{"formula": "Al1 O6 Ru1 Sc2", "sg": "I4/m", "xc": "HSE03", "highest spin magnetic moment among all atomic sites [Bohr magnetons]": 0.591}
{"formula": "hexagonal Gd₂O₃", "sg": "P3̄m1", "xc": "DFT-LDA", "highest spin magnetic moment among all atomic sites [Bohr magnetons]": 6.870}